rev-vdW-DF2 predicts that the band of the C-C stretch of CH3 bonded to C (mixed with the C-C stretch of CH2 bonded to C and Si; one mode per cell) at the reacting site before the step O-H* + O-Si(nPr)Cl2* → (O)2Si(nPr)Cl* + HCl (earlier: Si(nPr)Cl3 binds at O-H and loses Cl as HCl) on amorphous SiO2 with 4.1 OH per nm² (1.5 nm² cell) (remark: such values missed their lab check in r2SCAN+rVV10; one small patch, and a learned potential made the glass) has a band position (harmonic approximation) of 1022 cm^-1.